DFT results

- hexagonal yttrium nitride (space group P6_3/mmc): SevenNet-0 (machine-learned potential) formation energy -1.6 eV atom⁻¹; vs lab value: YN (cubic, Fm-3m): formation enthalpy -299.2 kJ/mol, or -1.551 eV/atom (298 K)
- hexagonal MgSnSe2 (space group P6_3mc), under uniaxial strain of +1.6% in the [1-100] direction, other dimensions fixed: r²SCAN+rVV10 ⟨d_NN⟩ 2.640 Å, shortest Mg–neighbor distance in the first coordination shell 2.547 Å, maximum distance from Mg to its first-shell neighbors 2.653 Å